Computed values

LDA predicts that the point defect Al(Ge) in magnesium germanium nitride [P3m1] (on 1 of 9 sublattice sites) (remark: doubtful: the moment doesn't fit the electron count, so bands are partly filled on this k-mesh) has a total magnetization of the cell of 0.806 μB and a largest on-site spin moment of 0.193 μB.